DFT results

WMoGeSi₃ (Amm2, No. 38) by BLYP → volume 15 Å³/atom
Ga₂AlNAs₂ (P3m1, No. 156) by DFT-PBEsol → elastic constant C33 181.8 GPa, elastic constant C44 38.35 GPa
TiAu₂ (I4/mmm, No. 139) by PET-OMat-S (machine-learned potential) → lowest optical phonon at the zone centre (negative if imaginary) 109.2 cm⁻¹
clinopyroxene MgGeO₃ by PBEsol+D3(BJ) → hole mass (harmonic mean over directions) 1.944 m_e
rhombohedral Al4C3 (R-3m), +1.2% biaxial strain in the (11-20) plane by WC → mean electron mass 0.34 m_e
InGaSe₂ (P4/mmm, No. 123) by DFT-r2SCAN (remark: doubtful) → mean Fermi velocity 8.459 10⁵ m/s
Ga₃AsSb₂ (I4̄m2, No. 119), (001) biaxial strain, ε∥ = +3%, ε⊥ = 0 by DFT-PBEsol → mean in-plane stress, positive in tension 3.323 GPa
NbW₃C₂N₂ (Pmm2, No. 25), +1% (001) biaxial strain by DFT-r2SCAN → volume 11 Å³/atom